Simulation summary

SrGe(PO4)2 in C2/m by HSE06 → magnetic moment per atom 0.00 μB/atom
cubic perovskite AgMgF3 in Pm-3m by r2SCAN+rVV10 → mass per unit volume 5.33 g/cm³, formation energy with respect to competing phases 16 meV per atom, atomisation energy per atom 4.31 eV per atom
trigonal NiSrTeO<sub>6</sub> in P312, trigonal by Meep, on r2SCAN+rVV10 with the gap of HSE06 → wire-grid PER at 365 nm 2.4 dB, wire-grid polarizer transmittance at 365 nm 92 %
Ga5CoTb in P4/mmm, #123 by r2SCAN, with independent particles → film k at 365 nm 3.64, film refractive index at 365 nm 2.40
hexagonal W<sub>5</sub>Si<sub>3</sub>N (11-22) surface in P6<sub>3</sub>/mcm, hexagonal by r²SCAN → E<sub>vac</sub> − E<sub>F</sub> 4.54 eV
rhombohedral Zn<sub>15</sub>Th<sub>2</sub>Li<sub>2</sub> in R-3m, rhombohedral by r2SCAN, intrinsic part, bands filled at 300 K → r2SCAN spin Hall conductivity with spin polarization parallel to the spin current 137 ħ/e S/cm, spin-Hall conductivity (SHC) at the r²SCAN level -342 ħ/e S/cm
Au2Cd3 in P-3m1, wavelength: 248, thickness: 10 by r2SCAN, for the best-conducting or the mean polarisation → lowest plasmon excitation energy (polarization-averaged or polarized along the best-conducting direction) 7.05 eV
Sr2Ni10H in Cmmm by r²SCAN → max. atomic moment 0.62 μB, magnetisation μ<sub>0M</sub> 0.31 T, absolute spin polarisation at the Fermi level 62 %, energy of the lowest non-ferromagnetic order relative to the ferromagnetic state 10 meV per magnetic atom
Li3AgS2 in Ibam by r²SCAN → a-axis lattice thermal conductivity at room temperature (r2SCAN, phonon BTE) 2.35 W/m-K, κ<sub>ph</sub>(300 K) parallel to b from the Peierls–Boltzmann equation at the r²SCAN level 2.16 W/m-K, r2SCAN BTE lattice thermal conductivity along c at room temperature 3.54 W/m-K, MFP below which phonons contribute 50% of κ<sub>lat</sub> at room temperature (r²SCAN, BTE) 18.6 nm, isotope-pure κ<sub>ph</sub> at room temperature, averaged over directions (BTE, r2SCAN) 2.73 W/m-K, four-phonon scattering fraction for heat-carrying modes at room temperature from the Boltzmann transport equation with r2SCAN 19.0 %
Fe2P-type Pd<sub>2</sub>Ge (11-21) surface by r2SCAN+rVV10 → γ<sub>surf</sub> 1.57 J/m^2
hexagonal GaSr<sub>3</sub>Na<sub>3</sub>P<sub>4</sub> in P6<sub>3</sub>mc, hexagonal by BSE on r2SCAN → linear dichroism at the P 1s absorption edge 0.08 Mb, BSE core-exciton binding energy of the first P K-edge peak -1.8 eV
orthorhombic Ga<sub>2</sub>Sc<sub>7</sub>Te<sub>2</sub> in Imm2, orthorhombic by r2SCAN+rVV10 → spectral bandwidth of optical hyperbolicity 0.00 eV, metric chroma (C*) 8, L* 74, a* value -1, colour coordinate b* 8, minimum plasma energy over polarizations 0.71 eV